Within RPBE//rev-vdW-DF2, H adatom on Ru(0001) already carrying 7.9 O atoms/nm² (1.02 nm² surface supercell) (remark: the same calculation in rev-vdW-DF2 missed its lab check on clean surfaces) is found to have a formation energy referenced to gas-phase H2 of -0.09 eV and an adsorption energy relative to that on the clean surface (positive = destabilized) of 0.39 eV.
gaseous TiO (name: titanium monoxide) was studied in CCSD(T)//ωB97X-D3(BJ), where its adiabatic IP equals 6.85 eV.
tetragonal (P42/nmc) ZrO2 with Ca on 3.12% of the cation sites and compensating vacancies on 1.56% of the O sites (clamped to the polar phase's (111) plane at -3% biaxial strain, in its own lowest orientation, one quasi-random Zr31CaO63 cell) was studied in DFT (PBEsol) (remark: not checked against measurements; the tetragonal cell is distorted, and is tetragonal only on average), where its mean electronic dielectric constant equals 5.30.
Within r2SCAN+rVV10, one Fe atom on free-standing monolayer 1T-SnS2 with one S vacancy in the upper face (where it lands from above) (remark: this method missed its lab check) is found to have an out-of-plane position relative to the sheet centre plane of 0.91 Å.
Sb_6 on NH-terminated TiN(111), NH filling every site of the next N layer (most stable horizontal arrangement) was studied in r2SCAN+rVV10 (remark: the flat form may be barely stable, or a saddle; an idealized termination; the flat form isn't level), where its d_min(Sb-Sb) in the cluster equals 2.67 Å, its closest contact with a surface H atom equals 2.62 Å, its net Bader charge of the cluster equals -0.37 e, its Hirshfeld net spin population N↑ − N↓ of the cluster equals 0.4 μ_B and its cluster–support adhesion energy, E_adh (gas-phase cluster fixed in the adsorbed geometry as reference, positive for binding) equals 1.68 eV.
The (Au_Si–C_Si) defect complex in silicon-I (charge +1, Cs but nearly C3v symmetry, atom: the defect's C, with 3 Si and 1 Au as neighbours) was studied in r2SCAN meta-GGA, where its Einstein wavenumber ν̃_E in the stiffest direction with the remaining atoms held fixed equals 597 1/cm, its single-atom vibrational frequency along the axis of intermediate stiffness with all other atoms frozen equals 564 1/cm and its lowest vibrational wavenumber from the single-atom partial Hessian (all other atoms frozen) equals 490 1/cm.
2-butyne adsorbed on hydroxylated α-Al2O3(0001), with 15.3 bridging OH per nm² (coverage 0.73 per nm², intact) was studied in r2SCAN+rVV10, where its substrate deformation energy E_def,sub equals 0.02 eV, its molecular deformation energy on adsorption equals 0.01 eV, its interaction energy between the distorted adsorbate and distorted surface equals -0.58 eV and its non-local van der Waals contribution to the adsorption energy equals -0.26 eV.
an M-phase (P21/c) HfO2 (-111) film with 6 layers of metal ions and vacuum on both sides (clean surfaces, 2 Gd substituting for Hf and 1 O vacancy per 44 Å² cell, dopants in the surface cation layer) was studied in r2SCAN+rVV10 (remark: not checked against measurements), where its site-averaged gadolinium effective coordination number equals 5.45, its average bond length around gadolinium equals 2.271 Å, its ⟨q_Bader⟩ of Gd equals 2.11 e, its shortest Gd–Gd distance equals 3.51 Å, its shortest Gd–V_O distance equals 2.09 Å and its mean bond-vector change far from the dopant atoms equals 0.01 Å.
Within CCSD(T)//PBE0-D3(BJ), the gas-phase reaction V(NtBu)H3 → V(NtBu)H2 + H (remark: not checked against measurements) is found to have a BDE_298 of 239.4 kJ/mol.
tetragonal (P42/nmc) ZrO2 with Ta on 6.25% of the cation sites and N on 3.12% of the anion sites (stress-free, one quasi-random Zr30Ta2O62N2 cell) was studied in r2SCAN+rVV10, where its calculated density equals 6.353 g/cc and its effective polar vibrational mode frequency equals 208 1/cm.
Si–O bond rupture by aqueous HF2⁻ attack on borosilicate glass modeled as the SiF3–OB(OH)3⁻ cluster (microsolvated by 3 extra waters, 1 mol/L etchant, associative route) was studied in ωB97M-V/SMD//B3LYP-D4 (remark: this method missed its lab check; continuum solvation is poor at so high a charge), where its electronic energy change on forming the reactant complex from the isolated reactants equals -43.6 kJ/mol, its ΔE‡_el (separated reactants → TS1, Si-F bond formation) equals -40.4 kJ/mol, its E_el(INT1, adduct) − E_el(separated reactants) equals -91.8 kJ/mol, its electronic energy of the second transition state relative to the separated reactants (Si-O forms and H transfer) equals -51.1 kJ/mol, its electronic energy of the second intermediate (adduct) relative to the isolated reactants equals -89.8 kJ/mol and its relative electronic energy of TS3 (H transfer, separated reactants set to zero) equals -86.0 kJ/mol.
Within scalar-relativistic r2SCAN, an isolated pair of neutral Zr and Cs atoms (lowest electronic state found) is found to have an energy difference ΔE between the second-lowest and lowest electronic configurations found at a separation of 0.45 Å of 0.05 eV, an energy difference ΔE between the second-lowest and lowest electronic configurations found at a separation of 0.5 Å of 0.89 eV, an energy difference ΔE between the second-lowest and lowest electronic configurations found at a separation of 0.6 Å of 0.74 eV, an energy difference ΔE between the second-lowest and lowest electronic configurations found at a separation of 0.7 Å of 0.62 eV, an energy difference ΔE between the second-lowest and lowest electronic configurations found at a separation of 0.8 Å of 0.73 eV and an energy difference ΔE between the second-lowest and lowest electronic configurations found at a separation of 1.1 Å of 0.92 eV.